{"formula": "copper(II) triflate", "sg": "P-1", "xc": "r2SCAN+rVV10", "gap slope with pressure [meV/GPa]": -41.1, "calculated gap slope with log volume [eV]": 0.84, "calculated least direct gap slope with log volume [eV]": 0.82, "log moment slope with log volume": 0.00, "hydrostatic bulk modulus [GPa]": 20.5}
{"formula": "margarite-2M1 (CaAl4Si2O10(OH)2)", "xc": "r²SCAN", "gap slope with pressure [meV/GPa]": 56.8, "calculated gap slope with log volume [eV]": -6.25, "calculated least direct gap slope with log volume [eV]": -6.20, "hydrostatic bulk modulus [GPa]": 110}